Calculated properties

Crystal  Method  Remark  Result
Fm-3m Pd(100) on P63/mmc BaAgP(10-10)  r2SCAN+rVV10  this method failed a lab check: work of separation  W_sep 2.63 J/m^2
delafossite PtCoO2(0001) on top of hexagonal Ti2AlC(0001)  r2SCAN+rVV10  -  W_sep 7.62 J/m^2; shortest film–substrate distance 2.37 Å; work function difference (PtCoO2 minus Ti2AlC) 0.89 eV
tetragonal barium peroxide (001)/rhombohedral NaRhO2(10-14) heterostructure  r2SCAN+rVV10 with HSE06 band edges  -  VBO (BaO2 − NaRhO2) -1.17 eV; CBO (BaO2 − NaRhO2) -0.56 eV
P-4m2 AlInAs2(100) [zincblende (110)] on I-42d MgSiAs2(101)  r2SCAN+rVV10 with HSE06 band edges  -  VBO (AlInAs2 − MgSiAs2) -0.07 eV; CBO (AlInAs2 − MgSiAs2) -0.43 eV
a-ZrO2–Sb3W interface  r2SCAN with HSE06 band edges  a learned potential made the glass; doubtful  hole barrier height 3.267 eV
zinc-blende beryllium telluride (110) on top of cubic copper(I) bromide (110)  r2SCAN+rVV10  -  W_sep 0.79 J/m^2; shortest cross-interface distance d_min 2.31 Å; interface dipole 0.17 eV
Cu3Au(111)–corundum-structured indium oxide (11−20) interface  r2SCAN+rVV10  this method failed a lab check: a work of adhesion's change between two substrates  W_sep 1.35 J/m^2; work of adhesion W_ad (at most 2γ_metal) 1.35 J/m^2; contact angle θ 100 degrees
Hg0.375Zn0.625S0.6875Te0.3125/Zn0.5Cd0.5S on GaAs(001)  HSE06 + SOC  -  CBO (Zn0.5Cd0.5S − Hg0.375Zn0.625S0.6875Te0.3125) 0.329 eV; VBO (Hg0.375Zn0.625S0.6875Te0.3125 − Zn0.5Cd0.5S) 1.102 eV; calculated band gap of Hg0.375Zn0.625S0.6875Te0.3125 1.134 eV; calculated band gap of Zn0.5Cd0.5S 2.565 eV
a-Al2O3–RhW interface  r²SCAN  a learned potential made the glass  Φ_m,vac (separated metal slab) 4.409 eV; unrelaxed W_ad 2.034 J/m^2
rhodium silicide on top of AlGaN2(000-1)  r²SCAN  -  interface energy 1.85 J/m^2
Ca2In on diamond(001)  r2SCAN with HSE06 band edges  this method failed its lab check  electron barrier height 4.54 eV; hole barrier height 0.76 eV
MgAu on InGaAs2(001)  r²SCAN  -  interface energy 0.72 J/m^2
orthorhombic Pd2B(010) on top of orthorhombic germanium selenide (100)  r2SCAN+rVV10  -  shortest film–substrate distance 2.47 Å; interface dipole 0.38 eV
C15 YRh2(110) on top of cubic aluminum phosphide (110)  r2SCAN+rVV10  -  shortest film–substrate distance 2.23 Å; interface dipole -0.56 eV
HfNI on GaS  r2SCAN+rVV10 with HSE06 band edges  -  CBO (HfNI − GaS) -0.311 eV
NiAs on CdSe(10-10)  r2SCAN with HSE06 band edges  this method failed a lab check: a barrier's change between two contacts on one III–V crystal; this method failed a lab check: a barrier's change between two nitrides or other such compounds on Si or Ge  electron barrier height 0.25 eV; hole barrier height 1.16 eV
Na0.5Ag0.5NbO3/lanthanum aluminate heterojunction grown on Na0.5Ag0.5NbO3(001)  a dielectric-dependent hybrid + SOC  -  VBO (Na0.5Ag0.5NbO3 − LaAlO3) 0.636 eV; calculated band gap of Na0.5Ag0.5NbO3 2.486 eV; calculated band gap of LaAlO3 5.332 eV
GaPSb (Sb content 81.25%)/indium arsenide heterojunction grown on GaP0.1875Sb0.8125(110)  HSE06 + SOC  -  CBO (InAs − GaP0.1875Sb0.8125) -0.768 eV; VBO (GaP0.1875Sb0.8125 − InAs) 0.415 eV; calculated band gap of GaP0.1875Sb0.8125 0.712 eV; calculated band gap of InAs 0.360 eV
vertical platinum ditelluride/PtTeSe heterostructure of monolayers  r2SCAN+rVV10 with HSE06 band edges  unreliable, as it has next to no gap; this method failed a lab check: barrier for holes  VBO (PtTeSe − PtTe2) -0.803 eV
calcium monosilicide on top of silicon(111), with As segregation  r2SCAN with HSE06 band edges  this method failed its lab check  electron barrier height 0.69 eV; hole barrier height 0.43 eV
hexagonal LaCu2(0001) on top of ferroelectric orthorhombic hafnium oxide (100)  r2SCAN+rVV10  this method failed a lab check: work of separation  W_sep 1.64 J/m^2
orthorhombic dicobalt silicide (100) on top of orthorhombic BaPd(010)  r2SCAN+rVV10  -  W_sep 1.87 J/m^2; shortest film–substrate distance 2.33 Å; work function difference (Co2Si minus BaPd) 2.24 eV
tungsten on top of indium phosphide (110)  r²SCAN  -  interface energy 1.81 J/m^2
amorphous-SiO2/mostly crystalline HfO2 interface with an oxide layer of Tm and In in a 75:25 ratio  r²SCAN  a learned potential made the glass  threshold voltage shift ΔV_th -0.171 V; extra thickness 2.514 Å; relative energy per cation (crystalline oxide = 0) 0.237 eV
Nb3In on 3C-SiC(110)  r²SCAN  -  interface energy 1.43 J/m^2
cubic barium oxide (100)/silica(001) [P4_12_12] heterostructure  r2SCAN+rVV10 with HSE06 band edges  -  VBO (BaO − SiO2) 3.28 eV; CBO (BaO − SiO2) -1.05 eV
niobium nitride on top of silicon(100)  r2SCAN with HSE06 band edges  this method failed its lab check  electron barrier height 0.80 eV; hole barrier height 0.32 eV
fluorite-type nickel disilicide (110) on top of orthorhombic silicon disulfide (010)  r2SCAN+rVV10  -  shortest film–substrate distance 2.95 Å; interface dipole 0.31 eV
orthorhombic lanthanum indate (001)/rhombohedral Ba2NF(10-14) heterostructure  r2SCAN+rVV10 with HSE06 band edges  -  VBO (LaInO3 − Ba2NF) -2.01 eV; CBO (LaInO3 − Ba2NF) 0.50 eV
RuZn3 on top of silicon(110)  r2SCAN with HSE06 band edges  this method failed its lab check  electron barrier height 0.58 eV; hole barrier height 0.54 eV
cubic magnesium sulfide (100) on top of cubic germanium(100)  r2SCAN+rVV10  -  W_sep 0.48 J/m^2; shortest film–substrate distance 2.50 Å; interface dipole -1.48 eV
rhombohedral barium titanate (11-20) on top of tetragonal silver gallium sulfide (101)  r2SCAN+rVV10  -  W_sep 0.80 J/m^2; shortest film–substrate distance 1.85 Å; interface dipole -1.09 eV